{"formula": "Ir(111), with a quarter layer of O in fcc hollows (2×2)", "case": "surface Ir atom (bonded to 9 Ir, and to Cl of the adsorbate; 1.2 Å below the adsorbate-free surface's top heavy atom) beside intact adsorbed AlMeCl2, coverage 0.98 per nm²", "xc": "r²SCAN+rVV10", "remark": "at best metastable, as a reacted form is lower", "d_min(Ir–Ir) [angstrom]": 2.71, "max. Ir-Ir bond distance [angstrom]": 2.74, "iridium–chlorine bond distance to the adsorbate [angstrom]": 2.43}